Computed values

UPd2Ga3 (P6/mmm); PBEsol+D3(BJ) (remark: not the ground state); magnetic moment 0.4 μB per atom
ordered ScMn2Si0.5Ge0.5C (Amm2), +2.25% shear deformation between [100] and [001]; PBEsol; magnetic moment 0.4 μB per atom
MnGeO2 (Cmc2_1), (010)-plane biaxial strain: +1%; SCAN+rVV10; magnetic moment 0.0 μB per atom
ErAgTe2 (P-42_1m), P = 4 GPa; mBEEF; magnetic moment 0.7 μB per atom
PbRhF6 (R-3m); r²SCAN; magnetic moment 0.1 μB per atom
TaRhCoZn (F-43m); BLYP; magnetic moment 0.0 μB per atom
Co4CuRhAl2 (Cmmm); LDA; magnetic moment 0.2 μB per atom
PbCa2CuSi2O8 (P-3m1); BLYP (remark: doubtful: the run may have ended in a false, metastable or unconverged electronic or spin state); magnetic moment 0.0 μB per atom
Ta2MoPd9 (P4/mmm), +2.4% biaxial strain in the (001) plane; MVS; magnetic moment 0.4 μB per atom
MnI3 (P63/mcm), spins parallel; LDA; magnetic moment 1.0 μB per atom
RuFeCo4 (Pmmm), cell parameters taken from RuFeIr4; PBEsol; magnetic moment 1.7 μB per atom
SnVMoS6 (P3m1), P = 3 GPa; rev-vdW-DF2; magnetic moment 0.1 μB per atom
Fe2BC3 (Fmm2), on the lattice of Ru2BC3; SCAN+rVV10; magnetic moment 0.9 μB per atom
PrCoSi (P4/nmm); PBEsol+SOC; magnetic moment 0.6 μB per atom
Fe2PbSi (P4/mmm); r²SCAN; magnetic moment 1.1 μB per atom
Sr2CrSbO6 (C2/m), 120° spin spiral; PBEsol; magnetic moment 0.0 μB per atom